| Formula | Space group | Case | Functional | Remark | Isotropic ¹⁰³Rh hyperfine coupling a [MHz] | Anisotropic ¹⁰³Rh hyperfine constant b (A∥ = a + 2b) [MHz] |
|---|---|---|---|---|---|---|
| monoclinic hafnium dioxide | P2₁/c | Rh replacing Hf, charge -2, spin 1/2, about C1 symmetry, nucleus: Rh with 5 O at 2.02 to 2.20 Å, part of the defect and with the most spin | DD-PBE0 on HSE06 geometries | transition-metal guests' couplings missed their lab check; the orbital term is left out, and may be large | 39.9 | -24.5 |
| rutile SnO2 | P42/mnm | Rh on Sn's site, charge +1, spin 1, about D2h symmetry, nucleus: Rh with 6 O at 1.94 to 1.96 Å, part of the defect and with the most spin | hybrid DFT (HSE06) | transition-metal guests' couplings missed their lab check; the orbital term is left out, and may be large | 38.7 | -10.9 |
| β-gallia | C2/m | Rh replacing Ga, charge +1, spin 1/2, on the Ga site with 6 O at a mean 2.00 Å, about Cs symmetry, nucleus: Rh with 6 O at 1.93 to 2.03 Å, part of the defect and with the most spin | r2SCAN on HSE06 geometries | transition-metal guests' couplings missed their lab check; the orbital term is left out, and may be large | 39.1 | 18.8 |